First-principles data

| formula | space group | theory | remark | energy of mixing from Fe2Ir4Pt3 and Fe2Rh4Pt3 in the C2/m structure [meV/atom] |
|---|---|---|---|---|
| Pt<sub>3</sub>Rh<sub>3</sub>IrFe<sub>2</sub> | No. 8 | r2SCAN | not the ground state; doubtful: it includes the strain energy of another functional's geometry | -3.707 |